Computed values

According to RPBE, Sn6CuAu2Ag3 (R-3, #148) has a calculated band gap of 0.00 eV.
According to rVV10, a 2D slab of ordered FeS0.5Se0.5 (P21/m, #11) (layer count 2) (remark: doubtful) has a work function of 4.68 eV.
According to DFT-PBE, a neutral O vacancy (site 2 of 2) in ZnFe2HfO6 (R3) (40-atom cell) has a mean outward shift of the defect site's first shell of neighbours of 0.105 Å and a largest shift of a host atom of 0.224 Å.
According to DFT-PBE, the (001) facet of RuO2 (ruthenium(IV) oxide) (P42/mnm, #136) (thickness t = 4.7 Å) has a work function of 4.50 eV. Experimentally, RuO2 (P42/mnm) has a work function of 4.95 eV (uniformly oxidised above 600 C).
According to vdW-DF-C09, ZrHf2S4Se2 (C2/m, #12) has a volume of 22.6 Å³/atom.
At the SevenNet-l3i5 (machine-learned potential) level, ZrHfCN (P3m1, #156) shows a shear modulus (Hill average) of 120.3 GPa, a Young's modulus (Hill average) of 308.7 GPa, an elastic constant C11 of 410.6 GPa, an elastic constant C12 of 154.7 GPa, an elastic constant C13 of 134.9 GPa and an elastic constant C33 of 465.5 GPa.
According to PBE0@PBE, Ga on the Al site (site 1 of 3) in ordered In0.5Al0.5N (P3m1, #156) (site fraction 1/9) has a calculated widest gap near the Fermi level of 2.279 eV and a calculated gap between filled and empty levels of 2.279 eV. When In0.5Al0.5N (alloy, wurtzite, P63mc) is measured, the optical gap is 2.56 eV (film, sputtered on sapphire, degenerate n-type 10^20-10^21 cm-3, Burstein-Moss shifted).
At the DFT-PBEsol level, a (110)-oriented slab of Nb (niobium) (thickness ~9 Å, Ti replacing the outermost Nb atoms) shows a magnetic moment of 0.42 μB/atom.